We ran SCAN+rVV10 on orthorhombic Ta4Mo5 (Fmmm, #69) (remark: doubtful: it includes the strain energy of another functional's geometry) and found that its ΔE_f is -0.1 eV atom⁻¹.

We ran PBEsol on trigonal Rh7Co2 (P-31m, #162) (remark: not the ground state) and found that its ΔE_f is 0.1 eV atom⁻¹.

When scheelite lutetium niobate (I41/a, #88) is calculated with PBEsol, the ΔE_f is -3.2 eV atom⁻¹.

When monoclinic BaTa2S6 (C2/m, #12) is calculated with r²SCAN, the ΔE_f is -1.3 eV atom⁻¹.

We ran LDA on tetragonal Sc5RhAu4 (P4/mmm, #123) (remark: doubtful: it includes the strain energy of another functional's geometry) and found that its ΔE_f is -0.9 eV atom⁻¹.

When SnPbTi2O6 (I4mm) is calculated with RPA@r2SCAN, the ΔE_f is -2.4 eV atom⁻¹.

When MgSc4Al5 (P4/mmm) is calculated with LDA (remark: doubtful: it includes the strain energy of another functional's geometry), the ΔE_f is -0.4 eV atom⁻¹.

We ran SCAN on hexagonal Hf3Zr3GaBi2 (P-62m, #189) and found that its ΔE_f is -0.5 eV atom⁻¹.

When SrMg2Rh (R3m) is calculated with r²SCAN, the ΔE_f is -0.2 eV atom⁻¹.

When tetragonal Y4InGa3Al8 (I4/mmm, #139) is calculated with MACE-MPA-0 (machine-learned potential), the ΔE_f is -0.4 eV atom⁻¹.

We ran SevenNet-0 (machine-learned potential) on orthorhombic La4Zn8In3Ga (Fmm2, #42) and found that its ΔE_f is -0.4 eV atom⁻¹.

When NbSe3 (P21/m) is calculated with HSE06+D3(BJ) (remark: doubtful: it includes the strain energy of another functional's geometry), the ΔE_f is -0.8 eV atom⁻¹.

We ran vdW-DF on monoclinic NbVO5 (P21/m, #11) (remark: doubtful: it includes the strain energy of another functional's geometry) and found that its ΔE_f is -2.6 eV atom⁻¹.

When monoclinic Co2AuAgSn4 (C2/m, #12) is calculated with AM05 (remark: doubtful: it includes the strain energy of another functional's geometry), the ΔE_f is -0.1 eV atom⁻¹.

When tetragonal Y3RuAu2 (P4/mmm, #123) is calculated with PBEsol, the ΔE_f is -0.7 eV atom⁻¹.

We ran HSE06 on tetragonal Ca2Au4AgGa3 (P-4m2, #115) (remark: doubtful: it includes the strain energy of another functional's geometry) and found that its ΔE_f is -0.5 eV atom⁻¹.

When orthorhombic Cs2PtI2Br2 (Pmm2, #25) is calculated with PBEsol, the ΔE_f is -1.2 eV atom⁻¹.

We ran SOGGA on triclinic Cs2KRbIn4O4 (P1, #1) and found that its ΔE_f is -1.1 eV atom⁻¹.

When orthorhombic CaRuGa2 (Pnma, #62) is calculated with r2SCAN+SOC, the ΔE_f is -0.5 eV atom⁻¹.

We ran PBEsol on monoclinic Ba2Pt2Au2BiAsSb2 (Pm, #6) and found that its ΔE_f is -0.7 eV atom⁻¹.

When Cd2OSe (I-42d) is calculated with PBEsol, the ΔE_f is -0.8 eV atom⁻¹.

When a 2D form of monoclinic ZrMo2Se4Te2 (Cm, #8) (1 layer thick) is calculated with r²SCAN (remark: doubtful: it includes the strain energy of another functional's geometry), the ΔE_f is -0.7 eV atom⁻¹.

We ran r²SCAN on trigonal HfTiN2 (P-3m1, #164) and found that its ΔE_f is -2.0 eV atom⁻¹.

We ran PET-OMat-S (machine-learned potential) on Ni3Au2Zn3 (P-4m2) and found that its ΔE_f is -0.1 eV atom⁻¹.

When beta-zinc orthoarsenite is calculated with SevenNet-0+D3(BJ) (machine-learned potential), the ΔE_f is -1.4 eV atom⁻¹.

When tetragonal Y4RuCu3 (P4/mmm, #123) is calculated with LDA (remark: doubtful: it includes the strain energy of another functional's geometry), the ΔE_f is -0.2 eV atom⁻¹.

We ran HSE06 on Cr3Si-type Ta3Pt (remark: doubtful: it includes the strain energy of another functional's geometry) and found that its ΔE_f is -0.5 eV atom⁻¹.

When tetragonal Rh8In (I4/mmm, #139) is calculated with PBEsol, the ΔE_f is 0.0 eV atom⁻¹.

When triclinic Cd4Hf3SnO12 (P-1, #2) is calculated with PBEsol, the ΔE_f is -2.3 eV atom⁻¹.

We ran OFR2 on rhombohedral Mg6In8Ga (R-3, #148) (remark: doubtful: it includes the strain energy of another functional's geometry) and found that its ΔE_f is 0.0 eV atom⁻¹.

We ran PBEsol on monoclinic HfVW2O10 (Cm, #8) and found that its ΔE_f is -2.5 eV atom⁻¹.

We ran HSE06 on ScInW2O8 (P-3m1) and found that its ΔE_f is -2.3 eV atom⁻¹.